DFT results

We ran r2SCAN+rVV10 with independent particles and HSE06's gap, at long wavelengths on BCaCuO3 (space group P2_1/m) and found that its IPA birefringence Δn(0) in the static limit is 0.239 and its independent-particle refractive index in the long-wavelength limit is 1.95. We ran r2SCAN+rVV10 on GaGeSe (space group R-3m) and found that its m*_DOS,e is 0.10 m_0, its m*_e along the lightest axis is 0.09 m_0, its maximum directional electron effective mass is 0.13 m_0, its CB to CB+1 separation ΔE at the CBM k-point is 1.12 eV, its m*_DOS,h is 0.53 m_0 and its effective hole mass m_h* along the direction of smallest mass is 0.10 m_0. We ran r2SCAN on cadmium germanium nitride (space group Pca2_1) and found that its computed energy gap is 1.34 eV. We ran HSE06 on Ag3AsI6 (space group R3) and found that its computed energy gap is 2.35 eV. When the palladium antimonide Pd3Sb (space group Cmcm) (spin-unpolarized) is calculated with r2SCAN, the mean atomic volume is 16.4 Å³ per atom. When intermetallic Th2Pb (space group I4/mmm) is calculated with r2SCAN with the coupling to phonons, the linear specific heat coefficient at the r2SCAN level is 6.85 mJ/(mol K²). We ran PBEsol on intermetallic TiNb3Hg (space group I4mm) and found that its Allen–Dynes logarithmic average frequency is 10.4 meV, its λ_L (clean limit) is 63 nm, its intrinsic coherence length ξ_0 is 33 nm, its superconducting gap variation over the Fermi surface is 45 %, its electron–phonon coupling constant times mean square phonon energy is 235 meV² and its clean-limit depairing current density is 78 MA/cm². When Li2HfN2 (space group P-3m1) is calculated with r2SCAN, the electron Fröhlich coupling constant α is 1.76, the large electron polaron binding energy is 129.8 meV, the Fröhlich polaron coupling constant α_h of valence-band holes is 1.43, the binding energy of the large hole polaron is 105.2 meV, the high-frequency dielectric constant ε_∞ used in the polaron model is 6.43 and the static dielectric constant used in the polaron calculation is 32.4. We ran HSE06 on SnSe (space group Cmc21) and found that its computed energy gap is 0.95 eV. When SnSe (Pnma) is measured, the band gap is 0.92 eV (single crystal, grown by chemical vapour transport). We ran r2SCAN on BaCu2Ge2 (space group I4/mmm) and found that its ρ_calc is 6.78 g/cm3, its energy relative to the most stable decomposition products is 37 meV atom⁻¹, its crystal binding energy relative to isolated atoms is 3.86 eV atom⁻¹ and its density of states at the Fermi energy is 0.37 per eV per atom. We ran HSE06 on sodium monouranate (space group Cmmm) and found that its computed energy gap is 4.02 eV. When Yb2ScTaO6 (space group P21/c) is calculated with r2SCAN, the G-modulus is 89 GPa and the Young's modulus E is 228 GPa. When CdSeO3 (space group Pnma) is calculated with r2SCAN, the ΔH_f is -1.12 eV atom⁻¹. Measurements on CdSeO3 (phase not stated) find a formation enthalpy of -575.3 kJ/mol. When AuSeBr (space group P21/c) is calculated with HSE06, the computed energy gap is 1.41 eV. When AuSnAs (space group Cc) is calculated with r2SCAN with spin-orbit coupling, the CBM spin splitting (r2SCAN) is 76 meV, the r2SCAN share of the spin texture along one axis near the VBM is 72 %, the r2SCAN spin splitting at the valence band maximum is 141 meV, the valence-band-edge Rashba constant calculated with r²SCAN is 1.79 eV Å and the valley splitting at the valence band maximum (r2SCAN) is 0.000 meV. When BC3Lu3O12 (space group R3c) is calculated with r2SCAN, the ΔH_f is -2.61 eV atom⁻¹. We ran linear response in PBEsol on CNZr2 (space group R-3m) and found that its total EPC strength is 0.45. When KNa2B3O6 (space group C2) is calculated with r2SCAN, the magnetic moment per atom is 0.00 μB per atom. When intermetallic YAgSn2 (space group P4/mmm) is calculated with r2SCAN, the ΔH_f is -0.43 eV atom⁻¹. When intermetallic RuGaAl (space group P4/nmm) is calculated with r2SCAN, from the Fermi surface, the mean intraband plasma frequency is 1.01 eV. When Li2HgCd (space group Fm-3m) is calculated with r2SCAN, the mean atomic volume is 17.7 Å³ per atom. When FLuS (space group P6_3/mmc) is calculated with r2SCAN, the ρ_calc is 6.73 g/cm3, the energy relative to the most stable decomposition products is 26 meV atom⁻¹ and the crystal binding energy relative to isolated atoms is 5.94 eV atom⁻¹. When it is measured, the density is 6.73 g/cm³ (hexagonal β, X-ray density). We ran HSE06 on bismuth selenide chloride (space group Pnma) and found that its computed smallest valence-to-conduction band separation at the same k-point is 2.54 eV. When SrSeO3 (space group P21/m) is calculated with r2SCAN, of the electrons alone, at long wavelengths, the optical birefringence is 0.124 and the refractive index (RI) is 1.815.